Calculated properties

La4FeCl5 in C2/m | r2SCAN+rVV10 | DOS at the Fermi level: 0.13 per eV per atom
Ba7Al4Sn9 in Fmm2 | DFT (r2SCAN) | DOS at the Fermi level: 0.40 per eV per atom
Cr2As in P-62m | DFT (r2SCAN) | DOS at the Fermi level: 0.39 per eV per atom
Au3Ge4 in C2/m | DFT (r2SCAN) | DOS at the Fermi level: 0.32 per eV per atom
Sr2InAl in P4/mmm | DFT (r2SCAN) | DOS at the Fermi level: 0.52 per eV per atom
WMo2Te2S4 in P3m1 | r2SCAN+rVV10 | DOS at the Fermi level: 0.065 per eV per atom
ScTiSb in P4/nmm | DFT (r2SCAN) | DOS at the Fermi level: 0.73 per eV per atom
FeIr2 in Cmcm | DFT (r2SCAN) | DOS at the Fermi level: 0.81 per eV per atom